Computed values

monoclinic Ca4Nb2O9 (P21/c) was studied in r2SCAN+SOC, where its energy separation of the spin-split valence bands equals 0.00 meV, its coefficient α of the SOC-induced valence-band spin splitting equals 0.00 eV Å, its SOC-induced conduction-band spin splitting equals 0.00 meV and its conduction-band spin-splitting coefficient α equals 0.00 eV Å.
K6BaI8 (Fm-3m) was studied in r2SCAN+SOC, where its energy separation of the spin-split valence bands equals 0.00 meV, its coefficient α of the SOC-induced valence-band spin splitting equals 0.00 eV Å, its SOC-induced conduction-band spin splitting equals 0.00 meV and its conduction-band spin-splitting coefficient α equals 0.00 eV Å.
Within r2SCAN+SOC, trigonal Y2Sc4Se9 (P-3c1) is found to have an energy separation of the spin-split valence bands of 0.00 meV, a coefficient α of the SOC-induced valence-band spin splitting of 0.00 eV Å, a SOC-induced conduction-band spin splitting of 0.00 meV and a conduction-band spin-splitting coefficient α of 0.00 eV Å.
Within r2SCAN+SOC, KScHBP2O9 (P-1) is found to have an energy separation of the spin-split valence bands of 0.00 meV, a coefficient α of the SOC-induced valence-band spin splitting of 0.00 eV Å, a SOC-induced conduction-band spin splitting of 0.00 meV and a conduction-band spin-splitting coefficient α of 0.00 eV Å.
monoclinic AgBiGe2O6 (C2/c) was studied in r2SCAN+SOC, where its energy separation of the spin-split valence bands equals 0.00 meV, its coefficient α of the SOC-induced valence-band spin splitting equals 0.00 eV Å, its SOC-induced conduction-band spin splitting equals 0.00 meV and its conduction-band spin-splitting coefficient α equals 0.00 eV Å.
tetragonal Tl2PbTa2O7 (I4/mmm) was studied in r2SCAN+SOC, where its energy separation of the spin-split valence bands equals 0.00 meV, its coefficient α of the SOC-induced valence-band spin splitting equals 0.00 eV Å, its SOC-induced conduction-band spin splitting equals 0.00 meV and its conduction-band spin-splitting coefficient α equals 0.00 eV Å.
Within r2SCAN+SOC, monoclinic LiZrO(PO4) (C2/c) is found to have an energy separation of the spin-split valence bands of 0.00 meV, a coefficient α of the SOC-induced valence-band spin splitting of 0.00 eV Å, a SOC-induced conduction-band spin splitting of 0.00 meV and a conduction-band spin-splitting coefficient α of 0.00 eV Å.
trigonal TlAgTeBr6 (P312) was studied in r2SCAN+SOC, where its energy separation of the spin-split valence bands equals 55 meV, its SOC-induced conduction-band spin splitting equals 61 meV and its conduction-band spin-splitting coefficient α equals 0.41 eV Å.